Computed values

MACE-MPA-0 (machine-learned potential) gives Sn4PbCdSe6 in C2/m (remark: without LO-TO splitting) a maximum zone-center phonon frequency (no LO-TO splitting) of 142 1/cm.
DFT-PBEsol gives La₃Al₁₅Zr₅O₃₇ in Cc (remark: doubtful: the cell isn't fully relaxed; without LO-TO splitting) a maximum zone-center phonon frequency (no LO-TO splitting) of 925 1/cm.
MACE-MPA-0 (machine-learned potential) predicts that Cs3Li3As2 in R-3m (remark: without LO-TO splitting) has a maximum zone-center phonon frequency (no LO-TO splitting) of 466 1/cm.
PET-OMAD-S (machine-learned potential) predicts that In₅AlN₄Sb₂ in P3m1 (remark: without LO-TO splitting) has a maximum zone-center phonon frequency (no LO-TO splitting) of 714 1/cm.